Calculated properties

Crystal	Symmetry	Method	Vibrational free energy (50 K) [meV/atom]	Vibrational free energy (100 K) [meV/atom]	Vibrational free energy (200 K) [meV/atom]	Vibrational free energy (298 K) [meV/atom]	Vibrational free energy (600 K) [meV/atom]	Vibrational free energy (1000 K) [meV/atom]
CdI₄Li₂	I-4	r2SCAN+rVV10	22	13	-18	-60	-233	-521
MnO₁₃Te₆	R-3	r2SCAN+U	59	57	45	24	-76	-264